{"formula": "gas-phase electron-impact dissociative ionization e + InHF → InF⁺ + H + 2e", "xc": "CCSD(T)//ωB97X-D3(BJ)", "remark": "not checked against measurements", "thermochemical threshold energy at 0 K [eV]": 10.71}
{"formula": "amorphous Si3N4, surface groups: 4.3 NH2/nm² + 4.3 NH/nm²", "case": "reaction N-H* + HfCp2Cl2 → N-Hf(C5H5)2Cl* + HCl (HfCp2Cl2 = dichlorobis(cyclopentadienyl)hafnium) at a full inhibitor layer of acetic acid (bound by AcOH + NH2* → C2H3O2* + NH3; 4.3 per nm²), less one molecule per cell,, 1.16 nm² surface unit cell", "xc": "rev-vdW-DF2//r2SCAN+rVV10", "remark": "not checked against measurements; a spectator ligand has slipped on or left its metal; its edge-sharing tetrahedra may be unusually reactive; one patch of a glass that a learned potential made; the slab has a lower form", "reaction energy (from the separated reactants to the adsorbed products) [eV]": 1.87}
{"formula": "single Ru atom adsorbed on Cu(110)", "xc": "r2SCAN+rVV10", "distance to the nearest Cu atom (at the easiest hop's saddle) [Å]": 2.37, "height above the clean surface's outermost atom (at the easiest hop's saddle) [Å]": 1.17, "Bader charge (at the easiest hop's saddle) [e]": -0.03, "magnitude of its Hirshfeld spin moment (at the easiest hop's saddle) [μB]": 2.23}
{"formula": "rutile TiO2", "case": "Zn_i center, μi = μi(pure element) for every species", "xc": "rev-vdW-DF2 with HSE06 band edges", "remark": "a lower state may be missing; not checked against measurements", "formation energy with Fermi level in mid gap [eV]": -0.51, "most stable charge with Fermi level in mid gap [e]": 2}